Simulation summary

tetragonal CaZnIn (I4/mmm) by DFT-r2SCAN → c-axis resistivity–mean free path product 24.68 10⁻¹⁶ Ω m²